Simulation summary

1. polar o-phase (Pca21) HfO2 (001) film with 2 layers of metal ions and vacuum on both sides, polar direction c, per 26 Å² cell the positive surface gains 1 F⁻ and the negative has 1 O exchanged for 1 F, face signs follow the as-cut polarization: HSE06 on r²SCAN+rVV10 geometries (remark: not checked against measurements; the film left that phase as it relaxed, and what it became depends on the search; the k-mesh can miss a band edge) ionisation energy (polarization's positive face) 9.76 eV, ionisation energy (polarization's negative face) 8.71 eV, electron affinity (polarization's positive face) 4.16 eV, electron affinity (polarization's negative face) 3.11 eV, calculated band gap (counting any surface states) 5.6 eV
2. polar o-phase (Pca21) ZrO2 (101) film with 8 layers of metal ions and vacuum on both sides, c-axis polarization, substitution of 2 F for one O on both sides of the slab (3 per side, cell area 37 Å²): one-shot HSE06 on r²SCAN+rVV10 orbitals and geometries (remark: not checked against measurements; it may have no barrier to the lower form; only metastable; the k-mesh can miss a band edge) ionisation energy (polarization's positive face) 9.41 eV, ionisation energy (polarization's negative face) 10.45 eV, electron affinity (polarization's positive face) 4.38 eV, electron affinity (polarization's negative face) 5.42 eV, calculated band gap (counting any surface states) 5.0 eV